Calculated properties

Crystal; Symmetry; Functional; Density of states within about 0.4 eV of the Fermi energy [states/eV per atom]
Al6Ga2Sr; P4/mmm; PBEsol; 0.413